Sn2MgO3 in Pmn21 by DD-RSH-CAM -> median optical transition energy E_med 5.351 eV
tetragonal CoC4N6 in P4_2/mnm, No. 136 by rev-vdW-DF2 (remark: doubtful) -> median optical transition energy E_med 5.535 eV
monoclinic Al2Ga2TeSeS2 in Cm, No. 8 by r2SCAN+rVV10 -> median optical transition energy E_med 5.381 eV
orthorhombic Cu2GeSe3 in Cmc2_1, No. 36 by r2SCAN50 -> median optical transition energy E_med 7.045 eV
monoclinic Li2ZnSiS4 in C2, No. 5 by r²SCAN -> median optical transition energy E_med 7.455 eV
cubic SiC2N4 in Pn-3m, No. 224 by DFT-LDA -> median optical transition energy E_med 6.012 eV
Mg4ZnSTe4 in P1 by r²SCAN -> median optical transition energy E_med 5.615 eV
monoclinic Os2SiGe in P2_1, No. 4 by GW (G0W0@PBEsol) -> median optical transition energy E_med 3.559 eV
cubic CuAgB2C8N8 in F-43m, No. 216 by B1WC -> median optical transition energy E_med 9.431 eV
wurtz-stannite Li2CdGeO4, Hg_Cd center, site fraction 1/4 by optPBE-vdW -> median optical transition energy E_med 8.059 eV
Sr2TeSeV4O16 in C2/m by GGA-PBEsol -> median optical transition energy E_med 5.517 eV
triclinic InGaAlAsSb2 in P1, No. 1 by TASK -> median optical transition energy E_med 4.320 eV
orthorhombic SeO2 in Pmc2_1, No. 26 by HSE06+D3 -> median optical transition energy E_med 9.161 eV
orthorhombic SrSnO3 in Imma, No. 74, Ba_Sr center, 25% Ba doping by r²SCAN -> median optical transition energy E_med 9.425 eV
orthorhombic SiO2 in Ibam, No. 72 by mBJ -> median optical transition energy E_med 16.73 eV
Ca6Si2NF in Fm-3m by HSE -> median optical transition energy E_med 3.119 eV